DFT results

When the aqueous cleavage of the Ge-Ge bond of Ge(OH)2-Ge on an edge of a ten-atom cage cut from germanium and capped with H, as on a (100) face (a cluster model of germanium) by HF (3 further explicit waters, etchant at 1 mol/L, associative path) is calculated with r2SCAN-D4/SMD//B3LYP-D4 (remark: this method missed its lab check), the Gibbs free energy of the reactant complex relative to the separated reactants at 25 °C is 6.2 kJ/mol, the first transition-state Gibbs energy referenced to infinitely separated reactants (germanium–fluorine bond formation and 2 hydrogen transfers, 25 °C) is 55.4 kJ/mol, the G(first intermediate, adduct) − G(separated reactants) at 25 °C is 56.8 kJ/mol, the Gibbs free energy ΔG at 25 °C of the second transition state, in which the Ge–Ge bond breaks, referenced to infinitely separated reactants is 109.7 kJ/mol, the Gibbs free energy of the second intermediate (bond cleaved, new group on the central atom) relative to the separated reactants at 25 °C is 105.0 kJ/mol and the ΔG(INT3) vs. separated reactants (bond broken, new group on the center, 25 °C) is 112.2 kJ/mol. We ran r2SCAN-D4/SMD//B3LYP-D4 on the Zr(OH)3-NH2 + H2O reaction (aq, Zr–N cleavage, cluster model of oxidized Zr nitride surface) (3 extra explicit H2O, pure water, hydrolysis reaction) (remark: this method missed its lab check; includes the metal's uptake of water; the metal may hold too few waters) and found that its Gibbs free energy of the reactant complex relative to the separated reactants at 25 °C is -100.8 kJ/mol, its relative Gibbs free energy of the Zr–N cleavage TS at 25 °C (separated reactants = 0) is -57.3 kJ/mol and its G(product complex) − G(separated reactants) at 25 °C is -81.7 kJ/mol. We ran ωB97M-V/C-PCM//B3LYP-D4 on Ga–P bond cleavage in Ga(OH)2(H2O)-PH2 (a cluster model of GaP) by HF in aqueous solution (3 extra explicit H2O, [etchant] = 1 M, incoming ligand coordinates to the metal first) (remark: this method missed its lab check; includes the metal's uptake of water; the metal may hold too few waters) and found that its Gibbs free energy of the reactant complex relative to the separated reactants at 25 °C is -18.3 kJ/mol, its Gibbs energy of the first transition state relative to the separated reactants (Ga-F forms, Ga-O breaks and 3 H transfers, 25 °C) is 15.1 kJ/mol, its free-energy difference at 25 °C (first intermediate, with the bond intact and a non-water entering group attached to the metal, minus separated reactants) is -43.2 kJ/mol, its Gibbs free energy of the second transition state (H transfer) relative to the separated reactants at 25 °C is 33.2 kJ/mol, its G(INT2) − G(separated reactants) at 25 °C (bond intact, new non-aqua ligand on the metal) is -24.3 kJ/mol and its G(product complex) − G(separated reactants) at 25 °C is -36.7 kJ/mol. We ran ωB97M-V/SMD//B3LYP-D4 on the aqueous oxidation of the Si-As bond of Si(OH)3-AsH2 (a cluster model of arsenic-doped silicon) by HO2⁻ (3 further explicit waters, etchant at 1 mol/L, multistep oxidation) (remark: this method missed its lab check) and found that its Gibbs free energy of the reactant complex relative to the separated reactants at 25 °C is -16.2 kJ/mol, its first transition-state free energy referenced to the reactants at infinite separation (silicon–oxygen bond formation, 25 °C) is 18.1 kJ/mol, its Gibbs energy of the addition intermediate at 25 °C measured from the isolated reactants is 3.3 kJ/mol, its ΔG(TS2) vs. separated reactants (As–O forming, Si–As and O–O breaking, H transfer, 25 °C) is 24.3 kJ/mol and its G(product complex) − G(separated reactants) at 25 °C is -399.9 kJ/mol. When Si–Ge bond cleavage in Si(SiH3)2(OH)-GeH3 (a cluster model of SiGe) by HF2⁻ in aqueous solution (explicit solvation by 3 further H2O, 1 mol dm⁻³ etchant, by an associative mechanism) is calculated with r2SCAN-D4/SMD//B3LYP-D4 (remark: this method missed its lab check), the Gibbs free energy of the reactant complex relative to the separated reactants at 25 °C is 14.0 kJ/mol, the first transition-state Gibbs energy referenced to infinitely separated reactants (silicon–fluorine bond formation and 2 hydrogen transfers, 25 °C) is 42.9 kJ/mol, the G(first intermediate, adduct) − G(separated reactants) at 25 °C is 39.1 kJ/mol, the Gibbs free energy of the second intermediate (bond cleaved, new group on the central atom) relative to the separated reactants at 25 °C is 43.1 kJ/mol and the G(product complex) − G(separated reactants) at 25 °C is -65.0 kJ/mol. We ran PBE0-D3(BJ)/SMD//B3LYP-D4 on the reaction in water in which HF, acting with HCl, cleaves the Si–O bond of a Si(OH)3-OSiH3 cluster used to model SiO2 (microsolvated by 3 additional H2O, c(preassociated etchant) = 1 mol/L, associative path) (remark: this method missed its lab check) and found that its Gibbs free energy of the reactant complex relative to the separated reactants at 25 °C is 7.3 kJ/mol, its G(TS1) − G(separated reactants) for Si–F bond formation with H transfer at 25 °C is 60.2 kJ/mol, its G(first intermediate, adduct) − G(separated reactants) at 25 °C is 38.0 kJ/mol, its Gibbs free energy of the second transition state (H transfer) relative to the separated reactants at 25 °C is 44.2 kJ/mol, its relative Gibbs energy of the adduct INT2 (25 °C, separated reactants as zero) is 36.8 kJ/mol and its G(product complex) − G(separated reactants) at 25 °C is 3.9 kJ/mol. We ran LC-ωPBE-D3(BJ)/SMD//B3LYP-D4 on the aqueous cleavage of the Si-N bond of Si(NH2)2F-NHSiH3 (a cluster model of silicon nitride) by HF (6 further explicit waters, etchant at 1 mol/L, associative path) (remark: this method missed its lab check) and found that its Gibbs free energy of the reactant complex relative to the separated reactants at 25 °C is 13.9 kJ/mol, its first transition-state free energy referenced to the reactants at infinite separation (silicon–fluorine bond formation, 25 °C) is 24.3 kJ/mol, its G(first intermediate, adduct) − G(separated reactants) at 25 °C is -36.5 kJ/mol, its Gibbs free energy change ΔG on going from the separated reactants to the second TS (Si–O bond formation) at 25 °C is 16.1 kJ/mol, its relative Gibbs energy of the adduct INT2 (25 °C, separated reactants as zero) is 0.2 kJ/mol and its relative Gibbs energy of intermediate 3 (adduct, 25 °C, separated reactants = 0) is -19.2 kJ/mol. When the aqueous cleavage of the As-O bond of As(OH)2-OAs(OH)2 (a cluster model of the native oxide of a III-V compound of As) by water (pure water, 3 explicit water molecules added, via the associative pathway) is calculated with r2SCAN-D4/SMD//B3LYP-D4 (remark: this method missed its lab check), the Gibbs free energy of the reactant complex relative to the separated reactants at 25 °C is 8.3 kJ/mol, the Gibbs energy of the addition intermediate at 25 °C measured from the isolated reactants is 70.4 kJ/mol and the G(product complex) − G(separated reactants) at 25 °C is 2.5 kJ/mol.